Simulation summary

crystal, space group, theory, formation energy per atom [eV/atom]
Pt2Tl2O7 pyrochlore, -, r²SCAN, -0.85
Sr3ZnPtO6, R-3c, HSE06+D3, -2.18
zinc, Fm-3m, r²SCAN, 0.03
CuAg2PTe4, Pmn21, HSEsol, -0.04
Ba3W2O9, R-3c, r²SCAN, -2.92
SnAg3Te3, P21/c, HSEsol, -0.11
Al5Cu3Sc2, Cmc21, r²SCAN, -0.43
ZnCdHg2S4, I-42m, r²SCAN, -0.54